{"compound": "triclinic K₄PdP₂S₈", "space_group": "#2", "system": "electron carriers", "method": "HSE06 + spin-orbit coupling", "S (300 K, doping 1e+18 cm⁻³) [μV K⁻¹]": -642, "S (300 K, doping 1e+19 cm⁻³) [μV K⁻¹]": -444, "S (300 K, doping 1e+20 cm⁻³) [μV K⁻¹]": -247, "S (300 K, doping 1e+21 cm⁻³) [μV K⁻¹]": -61}